r²SCAN+rVV10 gives Hg2PtSe2 (space group Pbam) a calculated energy band gap of 0.0 eV. HSE06 gives Ba2SeCl2 (space group P-3m1) a calculated energy band gap of 4.3 eV. HSE06 predicts that AuLiS (space group Cmcm, orthorhombic) has a calculated energy band gap of 2.5 eV. r²SCAN predicts that Hg3K (space group Fm-3m, cubic) (NM calculation) has a calculated energy band gap of 0.0 eV. When Hg3K (phase not stated) is measured, the band gap is 0 eV (a metal, no gap). HSE06 gives BiY2O3Br3 (space group C2/m, monoclinic) a calculated energy band gap of 4.8 eV. HSE06 gives Fe2MnLi3F12 (space group I41md, tetragonal) a calculated energy band gap of 3.5 eV. HSE06 predicts that RuOsP8 (space group P21) has a calculated energy band gap of 2.0 eV. HSE06 gives MnCu2Te2 (space group C2/m, monoclinic) a calculated energy band gap of 1.0 eV. PBE gives NaFeC3N3 (space group R-3m, rhombohedral) a calculated energy band gap of 2.1 eV. HSE06+D3 gives CuSbSeBr2 (space group Pnma) a calculated energy band gap of 1.3 eV. HSE06 gives Al2AgRbS4 (space group I-4, tetragonal) a calculated energy band gap of 3.0 eV. r²SCAN predicts that Pr2Dy3Au4 (space group P63/mcm) (remark: 4f levels left out) has a calculated energy band gap of 0.0 eV. r²SCAN gives OsO2 (space group P21/c, monoclinic) a calculated energy band gap of 0.0 eV. r²SCAN+rVV10 gives Cs3Co2I9 (space group P63/mmc) (no spin) a calculated energy band gap of 0.8 eV. HSE06 predicts that Tc2PrNaO6 (space group R32, rhombohedral) (remark: 4f levels left out) has a calculated energy band gap of 2.6 eV. r²SCAN+rVV10 predicts that ZnRb2SiS4 (space group I-4, tetragonal) has a calculated energy band gap of 3.8 eV.